Crystal; Symmetry; Theory; Atomic volume [Å³/atom]
BiCuSeO; P4/nmm; LDA; 16.4